According to MS-B86bl, AgAl4Co3 (No. 123) has a density of states within about 0.2 eV of the Fermi energy of 0.440 states/eV per atom.

At the PET-OMAD-S (machine-learned potential) level, Al2BaIn6 (No. 123) shows a cell volume per atom of 25.9 Å³ per atom.

According to GGA-PBEsol, LiCN (Cc) (at 0.5 GPa) has an isotropic shear modulus μ (Hill approximation) of 5.84 GPa, a VRH Young's modulus of 16.41 GPa, a polycrystalline Poisson's ratio ν (Hill average) of 0.404, a longitudinal acoustic velocity (polycrystalline average) of 5.234 km s⁻¹ and a polycrystalline transverse sound velocity of 2.101 km s⁻¹.

According to GFN1-xTB (tight binding), Nb2W2S7Te (P3m1) has a density of states within about 0.4 eV of the Fermi energy of 0.562 states/eV per atom.

At the PET-OMat-S (machine-learned potential) level, Co8Ti (No. 139) (-2.4% uniaxial strain along [001], other dimensions held) shows a strain energy of 4.990 meV atom⁻¹ and a uniaxial normal stress (compression negative) of -5.948 GPa.

According to MN15, AgNaIn2Te4 (I-42m) has a theoretical E_g^dir of 1.884 eV.

At the GGA-PBEsol level, Cd3MgS6Zn2 (No. 156) (-1% biaxial strain in the (11-20) plane) shows a harmonic average of the effective mass of holes over crystal directions of 0.494 m₀, a strain energy of 1.484 meV atom⁻¹ and an average in-plane stress (tensile positive) of -0.934 GPa.

At the LDA level, lead monoselenide (No. 139) shows a bulk modulus K of 59 GPa. When PbSe (Fm-3m) is measured, the bulk modulus is 54.1 GPa (298 K).

At the r2SCAN+D3(BJ) level, CuLuP2Se6 (No. 163) shows a density ρ of 5.392 g cm⁻³, an average nearest-neighbor distance of 2.302 Å, an a-axis length of 6.411 Å, a unit cell dimension c of 13.40 Å and a mean distance between the lutetium site and the 6 closest atoms of 2.806 Å.

At the r²SCAN level, MgV2O5 (Cmcm) (+2.4% uniaxial strain along [001], other dimensions held) (remark: doubtful) shows a harmonic average of the effective mass of holes over crystal directions of 5.295 m₀.

At the r2SCAN+SOC level, CdPd2 (No. 12) shows an E_f of -0.37 eV/atom.

According to HSE, BaMgIn3 (I-4m2) (-1.5% uniaxial strain along [100]) has a density of states within about 0.2 eV of the Fermi energy of 0.256 states/eV per atom.

At the rVV10 level, In2PdRh (No. 221) shows an E_f of -0.39 eV/atom.

At the LDA level, AsW (No. 63) (+3% biaxial strain in the (001) plane) shows a cell volume per atom of 15.6 Å³ per atom.

According to PET-OMat-S (machine-learned potential), GaI4In2Na (No. 10) (remark: without LO-TO splitting) has an ω_max(Γ) of 115 cm^-1.

At the GGA-PBEsol level, Pb2SiC (R3m) (at 0.5 GPa) shows a cell volume per atom of 21.0 Å³ per atom.